DFT results

formula	functional	remark	result
Pd/TiC(100) (single adatom, bare surface)	transition-state theory on RPBE with r²SCAN+rVV10's prefactor	the same calculation in r2SCAN+rVV10 missed its lab check on barriers	rate per path of hopping in the easiest direction (25 °C) 1.5e+07 s⁻¹; rate per path of hopping in the easiest direction (100 °C) 1.2e+08 s⁻¹; rate per path of hopping in the easiest direction (250 °C) 1.4e+09 s⁻¹; rate per path of hopping in the easiest direction (400 °C) 5.1e+09 s⁻¹
Mg adatom on Re(0001)	transition-state theory on RPBE with r²SCAN+rVV10's prefactor	the same calculation in r2SCAN+rVV10 missed its lab check on barriers	rate per path of hopping in the easiest direction (25 °C) 6.9e+10 s⁻¹
In/MgO(100) (single adatom, bare surface)	transition-state theory on rev-vdW-DF2 with r²SCAN+rVV10's prefactor	the same calculation in r2SCAN+rVV10 missed its lab check on barriers; only a scale, as the barrier is under 3 kT	rate per path of hopping in the easiest direction (25 °C) 3e+11 s⁻¹; rate per path of hopping in the easiest direction (100 °C) 3.7e+11 s⁻¹; rate per path of hopping in the easiest direction (250 °C) 4.6e+11 s⁻¹; rate per path of hopping in the easiest direction (400 °C) 5.2e+11 s⁻¹
a single V adatom on V(110)	transition-state theory on r²SCAN+rVV10 with PBEsol's prefactor	this method missed its lab check on barriers; functionals disagree on its spin; the slab's magnetism may be an artefact; only a scale, as the barrier is under 3 kT	rate per path of hopping in the easiest direction (250 °C) 1.7e+11 s⁻¹; rate per path of hopping in the easiest direction (400 °C) 3.1e+11 s⁻¹
single-atom Zn on monolayer h-BN	transition-state theory on rev-vdW-DF2	the same calculation in r2SCAN+rVV10 missed its lab check on barriers; a barrier under about 0.01 eV isn't resolved; the prefactor is assumed, and may be tenfold off; only a scale, as the barrier is under 3 kT	rate per path of hopping in the easiest direction (25 °C) 5.7e+12 s⁻¹; rate per path of hopping in the easiest direction (100 °C) 7.3e+12 s⁻¹; rate per path of hopping in the easiest direction (250 °C) 1e+13 s⁻¹; rate per path of hopping in the easiest direction (400 °C) 1.4e+13 s⁻¹
Cl adatom on Mo(100)	transition-state theory on PBEsol	the same calculation in r2SCAN+rVV10 missed its lab check on barriers	rate per path of hopping in the easiest direction (25 °C) 1.8e+10 s⁻¹; rate per path of hopping in the easiest direction (100 °C) 4.8e+10 s⁻¹
isolated Pt adatom on a 1T-HfS2 monolayer	transition-state theory on PBEsol with r²SCAN+rVV10's prefactor	the same calculation in r2SCAN+rVV10 missed its lab check on barriers	rate per path of hopping in the easiest direction (25 °C) 11 s⁻¹; rate per path of hopping in the easiest direction (100 °C) 2100 s⁻¹; rate per path of hopping in the easiest direction (250 °C) 800000 s⁻¹; rate per path of hopping in the easiest direction (400 °C) 2.2e+07 s⁻¹
single Al atom adsorbed on the distorted bare (100) surface of cubic TaN	transition-state theory on r²SCAN+rVV10 with rev-vdW-DF2's prefactor	this method missed its lab check on barriers; the slab's magnetism may be an artefact; a soft, vacancy-free slab, unlike the real crystal	rate per path of hopping in the easiest direction (25 °C) 0.058 s⁻¹; rate per path of hopping in the easiest direction (100 °C) 34 s⁻¹; rate per path of hopping in the easiest direction (250 °C) 50000 s⁻¹; rate per path of hopping in the easiest direction (400 °C) 2.8e+06 s⁻¹
Y adatom on Zn(0001)	transition-state theory on PBEsol with r²SCAN+rVV10's prefactor	the same calculation in r2SCAN+rVV10 missed its lab check on barriers	rate per path of hopping in the easiest direction (25 °C) 2700 s⁻¹; rate per path of hopping in the easiest direction (100 °C) 190000 s⁻¹; rate per path of hopping in the easiest direction (250 °C) 2.4e+07 s⁻¹; rate per path of hopping in the easiest direction (400 °C) 3.6e+08 s⁻¹
Sn adatom on Zr(0001)	transition-state theory on RPBE with PBEsol's prefactor	the same calculation in r2SCAN+rVV10 missed its lab check on barriers; the program warned about an electronic state; the slab's magnetism may be an artefact; only a scale, as the barrier is under 3 kT	rate per path of hopping in the easiest direction (250 °C) 1.6e+11 s⁻¹; rate per path of hopping in the easiest direction (400 °C) 2.6e+11 s⁻¹
N adatom on Os(0001)	transition-state theory on r²SCAN+rVV10	this method missed its lab check on barriers	rate per path of hopping in the easiest direction (25 °C) 4.4e-05 s⁻¹; rate per path of hopping in the easiest direction (100 °C) 0.14 s⁻¹; rate per path of hopping in the easiest direction (250 °C) 1400 s⁻¹; rate per path of hopping in the easiest direction (400 °C) 230000 s⁻¹
single Ti adatom on a (1×1) Ti monolayer on Ta(110)	transition-state theory on r²SCAN+rVV10 with PBEsol's prefactor	not checked against measurements; functionals disagree on its spin; the added element's arrangement is assumed	rate per path of hopping in the easiest direction (25 °C) 5.3e+09 s⁻¹; rate per path of hopping in the easiest direction (100 °C) 1.8e+10 s⁻¹; rate per path of hopping in the easiest direction (250 °C) 7.6e+10 s⁻¹